Q: What does harmonic transition-state theory on optB88-vdW//rev-vdW-DF2 give for RhCl3* → RhCl2* + Cl* on Al/Rh-terminated RhAl(110) with 3.0 preadsorbed CH3CH(CH2)CH3 per nm² (slab cell with a surface area of 1.01 nm²) (remark: the same calculation in rev-vdW-DF2 missed its lab check on clean surfaces' barriers; the layer rearranges into a higher form than its reference, and a lower one may exist; an adsorbed state may be short-lived; it may split as it lands; may be too fast, as any rise to the separated fragments isn't counted)?
A: The decadic logarithm of the forward rate coefficient in s⁻¹ at 200 °C is 10.8, the decadic logarithm of the forward rate coefficient in s⁻¹ at 300 °C is 11.2 and the decadic logarithm of the forward rate coefficient in s⁻¹ at 400 °C is 11.4.

Task: estimate the harmonic transition-state theory on optB88-vdW//rev-vdW-DF2 result for bond cleavage in SiClN(CH3)2* to yield N(CH3)2* and SiCl* on the Si-terminated HfSi(210) slab (bulk cell with b < c < a) (remark: the same calculation in rev-vdW-DF2 missed its lab check on barriers).
Answer: decadic logarithm of the forward rate coefficient in s⁻¹ at 200 °C 5.1, decadic logarithm of the forward rate coefficient in s⁻¹ at 300 °C 6.6, decadic logarithm of the forward rate coefficient in s⁻¹ at 400 °C 7.7 and log10 of the backward rate constant in site⁻¹ s⁻¹ at 300 °C and unit coverages 8.6

Q: What does harmonic transition-state theory on r²SCAN+rVV10//rev-vdW-DF2 give for the reaction Al(C2H5)2(Cp)* → Al(C2H5)2* + (Cp)* on Al-terminated Ni2Al3(10-11) (remark: the same calculation in rev-vdW-DF2 missed its lab check on barriers; an adsorbate's ring lies on the surface, and has nearly left its metal; the barrier may be too low, as DFT didn't follow the whole path)?
A: The decadic logarithm of the forward rate coefficient in s⁻¹ at 200 °C is 9.7, the decadic logarithm of the forward rate coefficient in s⁻¹ at 300 °C is 10.0 and the decadic logarithm of the forward rate coefficient in s⁻¹ at 400 °C is 10.2.

Task: estimate the harmonic transition-state theory on RPBE//rev-vdW-DF2 result for *CHOH → *HCO + *H over Rh(100) (remark: further bonds break past the saddle).
Answer: decadic logarithm of the forward rate coefficient in s⁻¹ at 200 °C 8.5, decadic logarithm of the forward rate coefficient in s⁻¹ at 300 °C 9.4, decadic logarithm of the forward rate coefficient in s⁻¹ at 400 °C 9.9 and log10 of the backward rate constant in site⁻¹ s⁻¹ at 300 °C and unit coverages 4.6

Q: What does harmonic transition-state theory on optB88-vdW//rev-vdW-DF2 give for the reaction Ir(MeCp)(cod)* → Ir(cyclo[C(CH2)CHCHCHCH])(cod)* + H* on Ir(211) precovered with 7.7 CO per nm² (1.82 nm² cell, cod: 1,5-cyclooctadiene) (remark: the same calculation in rev-vdW-DF2 missed its lab check on clean surfaces' barriers; may be too fast, as any rise to the separated fragments isn't counted)?
A: The decadic logarithm of the forward rate coefficient in s⁻¹ at 200 °C is 8.5, the decadic logarithm of the forward rate coefficient in s⁻¹ at 300 °C is 9.3 and the decadic logarithm of the forward rate coefficient in s⁻¹ at 400 °C is 9.8.

Task: estimate the harmonic transition-state theory on optB88-vdW//rev-vdW-DF2 result for the reaction Ru(dmbd)(CO)3* → Ru(dmbd)(CO)2* + CO* on Ru(10-15) precovered with 5.9 O per nm² (1.69 nm² cell, dmbd: 2,3-dimethylbutadiene) (remark: the same calculation in rev-vdW-DF2 missed its lab check on clean surfaces' barriers; the search may have missed a lower arrangement of the layer; may be too fast, as any rise to the separated fragments isn't counted).
Answer: decadic logarithm of the forward rate coefficient in s⁻¹ at 200 °C 11.8, decadic logarithm of the forward rate coefficient in s⁻¹ at 300 °C 12.0, decadic logarithm of the forward rate coefficient in s⁻¹ at 400 °C 12.1 and log10 of the reactive sticking coefficient at 300 °C, neglecting site blocking by the layer 0.0

Task: estimate the harmonic transition-state theory on r²SCAN+rVV10//rev-vdW-DF2 result for the reaction Al(N(CH3)2)(iPr-amd)* → Al(iPr-amd)* + N(CH3)2* on Al/Cu-terminated θ-CuAl2(101) (iPr-amd: N,N'-diisopropylacetamidinate) (remark: the same calculation in rev-vdW-DF2 missed its lab check on barriers).
Answer: decadic logarithm of the forward rate coefficient in s⁻¹ at 200 °C 5.2, decadic logarithm of the forward rate coefficient in s⁻¹ at 300 °C 6.7, decadic logarithm of the forward rate coefficient in s⁻¹ at 400 °C 7.8 and log10 of the backward rate constant in site⁻¹ s⁻¹ at 300 °C and unit coverages 10.5

Task: estimate the harmonic transition-state theory on optB88-vdW//rev-vdW-DF2 result for the reaction Al(N(CH3)2)(acac)* → Al(acac)* + N(CH3)2* on Al/Cu-terminated η2-CuAl(001) (axes b < c < a) (acac: acetylacetonate) (remark: the same calculation in rev-vdW-DF2 missed its lab check on barriers; the saddle has no imaginary mode on a rigid slab).
Answer: decadic logarithm of the forward rate coefficient in s⁻¹ at 200 °C 2.8, decadic logarithm of the forward rate coefficient in s⁻¹ at 300 °C 4.7, decadic logarithm of the forward rate coefficient in s⁻¹ at 400 °C 6.0 and log10 of the backward rate constant in site⁻¹ s⁻¹ at 300 °C and unit coverages 7.9

Task: estimate the harmonic transition-state theory on RPBE//rev-vdW-DF2 result for AlH(CH3)F* → Al(CH3)F* + H* on Al/Ru-terminated RuAl(110).
Answer: decadic logarithm of the forward rate coefficient in s⁻¹ at 200 °C 11.4, decadic logarithm of the forward rate coefficient in s⁻¹ at 300 °C 11.7, decadic logarithm of the forward rate coefficient in s⁻¹ at 400 °C 12.0, log10 of the backward rate constant in site⁻¹ s⁻¹ at 300 °C and unit coverages 13.1 and reactive sticking coefficient at 300 °C (log10) 0.0

Q: What does harmonic transition-state theory on optB88-vdW//rev-vdW-DF2 give for the reaction cyclo[CH(SiI2)CHCHCHCH]* → cyclo[CH(SiI)CHCHCHCH]* + I* on Mo/Si-terminated tetragonal MoSi2(110) (remark: the same calculation in rev-vdW-DF2 missed its lab check on barriers; the saddle has no imaginary mode on a rigid slab)?
A: The decadic logarithm of the forward rate coefficient in s⁻¹ at 200 °C is 6.6, the decadic logarithm of the forward rate coefficient in s⁻¹ at 300 °C is 7.6, the decadic logarithm of the forward rate coefficient in s⁻¹ at 400 °C is 8.3 and the log10 of the backward rate constant in site⁻¹ s⁻¹ at 300 °C and unit coverages is 5.7.

Q: What does harmonic transition-state theory on r²SCAN+rVV10//rev-vdW-DF2 give for the reaction Ni(iPr-dad)* → Ni* + iPr-dad* on Ni/Si-terminated NiSi(010) (axes b < a < c) (iPr-dad: 1,4-diisopropyl-1,4-diazabutadiene) (remark: the same calculation in rev-vdW-DF2 missed its lab check on barriers; the surface itself rearranges)?
A: The decadic logarithm of the forward rate coefficient in s⁻¹ at 200 °C is 6.8, the decadic logarithm of the forward rate coefficient in s⁻¹ at 300 °C is 7.8 and the decadic logarithm of the forward rate coefficient in s⁻¹ at 400 °C is 8.5.

Q: What does harmonic transition-state theory on RPBE//rev-vdW-DF2 give for the reaction Si3H8* → SiH3SiHSiH3* + H* on Co/Si-terminated CoSi(100) precovered with 1.3 iPr-amd per nm² (1.56 nm² cell, iPr-amd: N,N'-diisopropylacetamidinate) (remark: an adsorbate has partly split; an adsorbed state may be short-lived; it may split as it lands)?
A: The decadic logarithm of the forward rate coefficient in s⁻¹ at 200 °C is 10.7, the decadic logarithm of the forward rate coefficient in s⁻¹ at 300 °C is 11.1 and the decadic logarithm of the forward rate coefficient in s⁻¹ at 400 °C is 11.5.

Q: What does harmonic transition-state theory on RPBE//rev-vdW-DF2 give for the reaction SiH3Cl* → SiH3* + Cl* on Si-terminated Mo3Si(110) precovered with 3.7 N(CH3)2 per nm² (1.35 nm² cell) (remark: an adsorbed state may be short-lived; the layer rearranges into a higher form than its reference, and a lower one may exist; the search may have missed a lower arrangement of the layer)?
A: The decadic logarithm of the forward rate coefficient in s⁻¹ at 200 °C is 3.3, the decadic logarithm of the forward rate coefficient in s⁻¹ at 300 °C is 5.1 and the decadic logarithm of the forward rate coefficient in s⁻¹ at 400 °C is 6.4.

Task: estimate the harmonic transition-state theory on r²SCAN+rVV10//rev-vdW-DF2 result for the reaction C2H2* → CHC* + H* on Sc/Si-terminated ScSi(010) (axes c < a < b) (remark: the same calculation in rev-vdW-DF2 missed its lab check on barriers).
Answer: decadic logarithm of the forward rate coefficient in s⁻¹ at 200 °C 4.9, decadic logarithm of the forward rate coefficient in s⁻¹ at 300 °C 6.5, decadic logarithm of the forward rate coefficient in s⁻¹ at 400 °C 7.6, log10 of the backward rate constant in site⁻¹ s⁻¹ at 300 °C and unit coverages 5.7 and reactive sticking coefficient at 300 °C (log10) 0.0

Task: estimate the harmonic transition-state theory on r²SCAN+rVV10//rev-vdW-DF2 result for SiFI2* → SiFI* + I* on the Si-terminated Mo5Si3(110) surface (remark: the same calculation in rev-vdW-DF2 missed its lab check on barriers; further bonds break past the saddle).
Answer: decadic logarithm of the forward rate coefficient in s⁻¹ at 200 °C 11.4, decadic logarithm of the forward rate coefficient in s⁻¹ at 300 °C 11.6, decadic logarithm of the forward rate coefficient in s⁻¹ at 400 °C 11.7 and log10 of the backward rate constant in site⁻¹ s⁻¹ at 300 °C and unit coverages 1.8

Task: estimate the harmonic transition-state theory on rev-vdW-DF2 result for the decomposition of surface-bound CH3CH2OH to surface-bound CH2CH2OH and H on Mo(110) with 2.7 coadsorbed CH2CHCH2 per nm² (slab cell with a surface area of 1.12 nm²) (remark: this method missed its lab check on clean surfaces' barriers).
Answer: decadic logarithm of the forward rate coefficient in s⁻¹ at 200 °C 6.5, decadic logarithm of the forward rate coefficient in s⁻¹ at 300 °C 7.5, decadic logarithm of the forward rate coefficient in s⁻¹ at 400 °C 8.3 and log10 of the backward rate constant in site⁻¹ s⁻¹ at 300 °C and unit coverages 4.1